Computed values

r2SCAN-D4/SMD//B3LYP-D4 with no outer waters run on aqueous conversion of [Co(C2H7O7P2)(H2O)4]²⁺ (octahedral, singlet, ligand bound by 2 phosphoryl O, protonated at alcohol O and phosphoryl O ×3) to [Co(C2H7O7P2)(H2O)5]²⁺ (octahedral, singlet, ligand bound by 1 phosphoryl O, protonated at alcohol O and phosphoryl O ×3), balanced by liquid water; ligand, in any protonation state: 1-hydroxyethane-1,1-diphosphonate (remark: not checked against measurements) finished: standard Gibbs energy change at 25 °C = 8.0 kJ/mol
PBE0-D3(BJ)/SMD//B3LYP-D4 with no outer waters run on the aqueous conversion of [As(C2H4NO2)(OH)3]⁻ (seesaw, singlet, ligand bound by 1 amine N) to [AsO(C2H4NO2)(OH)]⁻ (trigonal pyramidal, singlet, ligand bound by 1 amine N), balanced by liquid water; ligand, in any protonation state: glycinate (remark: not checked against measurements) finished: standard Gibbs energy change at 25 °C = 8.6 kJ/mol
ωB97M-V/SMD//B3LYP-D4 with no outer waters run on aqueous conversion of [Ce(C4H4O4)(H2O)8]⁺ (capped square antiprismatic, doublet, ligand bound by 1 carboxyl O) to [Ce(C4H4O4)(H2O)7]⁺ (dodecahedral, doublet, ligand bound by 1 carboxyl O), balanced by liquid water; ligand, in any protonation state: succinate (remark: not checked against measurements) finished: standard Gibbs energy change at 25 °C = 10.3 kJ/mol
r2SCAN-D4/SMD//B3LYP-D4 with no outer waters run on aqueous conversion of [Mn(SO4)(H2O)5]⁺ (octahedral, quintet, ligand bound by 1 sulfuryl O) to [Mn(SO4)(H2O)4]⁺ (octahedral, quintet, ligand bound by 2 sulfuryl O), balanced by liquid water; ligand, in any protonation state: sulfate (remark: not checked against measurements) finished: standard Gibbs energy change at 25 °C = 0.1 kJ/mol
LC-ωPBE-D3(BJ)/SMD//B3LYP-D4 with no outer waters run on aqueous conversion of [Fe(C2H3O2)(OH)(H2O)4] (octahedral, quintet, ligand bound by 1 carboxyl O) to [Fe(C2H3O2)(OH)(H2O)3] (trigonal bipyramidal, quintet, ligand bound by 1 carboxyl O), balanced by liquid water; ligand, in any protonation state: acetate (remark: not checked against measurements) finished: standard Gibbs energy change at 25 °C = -9.1 kJ/mol
PBE0-D3(BJ)/SMD//B3LYP-D4 with no outer waters run on aqueous conversion of [Sc(C2H4NO2)(OH)(H2O)4]⁺ (pentagonal bipyramidal, singlet, ligand bound by 1 amine N and 1 carboxyl O) to [Sc(C2H5NO2)(OH)2(H2O)3]⁺ (octahedral, singlet, ligand bound by 1 carboxyl O, protonated at amine N), balanced by liquid water; ligand, in any protonation state: glycinate (remark: not checked against measurements) finished: standard Gibbs energy change at 25 °C = 4.1 kJ/mol
LC-ωPBE-D3(BJ)/SMD//B3LYP-D4 with no outer waters run on aqueous conversion of [Hf(C3H2O4)(OH)(H2O)5]⁺ (square antiprismatic, singlet, ligand bound by 2 carboxyl O) to [Hf(C3H2O4)(OH)(H2O)4]⁺ (pentagonal bipyramidal, singlet, ligand bound by 2 carboxyl O), balanced by liquid water; ligand, in any protonation state: malonate (remark: not checked against measurements) finished: standard Gibbs energy change at 25 °C = -21.7 kJ/mol
r2SCAN-D4/SMD//B3LYP-D4 with no outer waters run on aqueous conversion of [Co(C7H6N2)(OH)(H2O)3]⁺ (trigonal bipyramidal, quartet, ligand bound by 1 ring N, protonated at ring N) to [Co(C7H6N2)(OH)(H2O)2]⁺ (tetrahedral, quartet, ligand bound by 1 ring N, protonated at ring N), balanced by liquid water; ligand, in any protonation state: benzimidazole (remark: not checked against measurements) finished: standard Gibbs energy change at 25 °C = 5.3 kJ/mol
PBE0-D3(BJ)/SMD//B3LYP-D4 with no outer waters run on the aqueous conversion of [Pd(SO4)2(H2O)2]²⁻ (square planar, singlet, ligand bound by 2 sulfuryl O) to [Pd(SO4)2]²⁻ (square planar, singlet, ligand bound by 4 sulfuryl O), balanced by liquid water; ligand, in any protonation state: sulfate (remark: not checked against measurements) finished: standard Gibbs energy change at 25 °C = -6.4 kJ/mol
ωB97M-V/SMD//B3LYP-D4 with 12 explicit outer waters and a learned potential's vibrations run on the aqueous conversion of [La(NO3)(OH)(H2O)6]⁺ (square antiprismatic, singlet, ligand bound by 1 O) to [La(NO3)(OH)(H2O)5]⁺ (capped trigonal prismatic, singlet, ligand bound by 1 O), balanced by liquid water; ligand, in any protonation state: nitrate (remark: not checked against measurements; unsure by about 10 kJ/mol) finished: standard Gibbs energy change at 25 °C = 18.0 kJ/mol
r2SCAN-D4/SMD//B3LYP-D4 with no outer waters run on aqueous conversion of [Zr(C4H2O4)(OH)2(H2O)2] (distorted octahedral, singlet, ligand bound by 2 carboxyl O) to [Zr(C4H2O4)(OH)2(H2O)3] (capped trigonal prismatic, singlet, ligand bound by 2 carboxyl O), balanced by liquid water; ligand, in any protonation state: maleate (remark: not checked against measurements) finished: standard Gibbs energy change at 25 °C = 16.5 kJ/mol
LC-ωPBE-D3(BJ)/SMD//B3LYP-D4 with no outer waters run on aqueous conversion of [Fe(C3H2O4)(OH)(H2O)2]⁻ (trigonal bipyramidal, quintet, ligand bound by 2 carboxyl O) to [Fe(C3H2O4)(OH)(H2O)]⁻ (tetrahedral, quintet, ligand bound by 2 carboxyl O), balanced by liquid water; ligand, in any protonation state: malonate (remark: not checked against measurements) finished: standard Gibbs energy change at 25 °C = 2.9 kJ/mol
LC-ωPBE-D3(BJ)/SMD//B3LYP-D4 with no outer waters run on aqueous conversion of [Ta(C2O4)3(H2O)2]⁻ (dodecahedral, singlet, ligand bound by 6 carboxyl O) to [Ta(C2HO4)(C2O4)2(OH)]⁻ (pentagonal bipyramidal, singlet, ligand bound by 6 carboxyl O, protonated at carboxyl O), balanced by liquid water; ligand, in any protonation state: oxalate (remark: not checked against measurements) finished: standard Gibbs energy change at 25 °C = -12.0 kJ/mol
ωB97M-V/SMD//B3LYP-D4 with 12 explicit outer waters and a learned potential's vibrations run on aqueous conversion of [MoO(C2H6O7P2)(OH)(H2O)2] (octahedral, doublet, ligand bound by 2 phosphoryl O, protonated at alcohol O and phosphoryl O ×2) to [MoO(C2H6O7P2)(OH)(H2O)] (square pyramidal, doublet, ligand bound by 2 phosphoryl O, protonated at alcohol O and phosphoryl O ×2), balanced by liquid water; ligand, in any protonation state: 1-hydroxyethane-1,1-diphosphonate (remark: not checked against measurements; unsure by about 10 kJ/mol) finished: standard Gibbs energy change at 25 °C = 10.0 kJ/mol
PBE0-D3(BJ)/SMD//B3LYP-D4 with no outer waters run on aqueous conversion of [Ce(H2PO4)2(H2O)6]⁺ (square antiprismatic, doublet, ligand bound by 2 phosphoryl O, protonated at phosphoryl O ×4) to [Ce(H2PO4)2(H2O)5]⁺ (capped trigonal prismatic, doublet, ligand bound by 2 phosphoryl O, protonated at phosphoryl O ×4), balanced by liquid water; ligand, in any protonation state: phosphate (remark: not checked against measurements) finished: standard Gibbs energy change at 25 °C = 4.5 kJ/mol
ωB97M-V/SMD//B3LYP-D4 with no outer waters run on aqueous conversion of [Hg(C2H7NO)(OH)]⁺ (distorted T-shaped, singlet, ligand bound by 1 alcohol OH and 1 amine N, protonated at coordinated alcohol O) to [Hg(C2H7NO)(OH)(H2O)]⁺ (T-shaped, singlet, ligand bound by 1 amine N, protonated at alcohol O), balanced by liquid water; ligand, in any protonation state: ethanolamine (remark: not checked against measurements) finished: standard Gibbs energy change at 25 °C = 12.7 kJ/mol